Computed values

| Formula | Symmetry | Case | Functional | Surface energy σ [J m⁻²] |
|---|---|---|---|---|
| K2CdSbH | P21/m | (100) facet, 14.1 Å thick film | vdW-DF2 | 0.22 |
| Pt6Cu5As (platinum copper arsenide) | Immm | (001) facet, 5.9 Å thick film | r2SCAN meta-GGA | 2.08 |